Calculated properties

zircon (ZrSiO4), F_O–V_O, charge 0, spin 1/2, about Cs symmetry, nucleus: O with 1 Si at 1.63 Å and 2 Zr at 2.14 to 2.26 Å, 3.05 Å from the atom with the most spin, mean of 2 alike / DD-PBE0 on HSE06 geometries (remark: this charge is never the stable one; the sign means little, as η is near 1) / e²qQ/h for ¹⁷O -2.82 MHz